With PBEsol, we obtain for LiCu2Ge (space group Fm-3m, no. 225) a density of 7.02 g/cm³, an energy above competing phases of -10 meV/atom and a states at Fermi level of 0.23 per eV per atom. With r2SCAN, we obtain for RuZn3 (space group I4/mmm, no. 139) a magnetic moment of 0.00 μB per atom. When CdTe (F-43m) is measured, the thermal conductivity is 6.28 W/(m K) (lattice part). Calculations on zinc-blende CdTe (temperature: 300) with r²SCAN+rVV10 yield a lattice thermal conductivity along c at 300 K by the Boltzmann equation in r2SCAN of 5.58 W/(m K). Calculations on InAl(BO3)2 (space group R-3) with HSE06 yield a lattice thermal conductivity in its best direction at 300 K by the Boltzmann equation in HSE06 of 18.69 W/(m K).